Simulation summary

Compound & Method & Electron barrier from the first layer into the second [eV] & Calculated first layer's gap [eV] & Calculated second layer's gap [eV] & observed \\
\hline
GaN/AlN on Al0.6875Ga0.3125N(10−10) & HSE06 + SOC & 1.21 & 3.41 & 5.55 & the interface of AlN with GaN: conduction band offset 1.75 eV (in size, approximate value) \\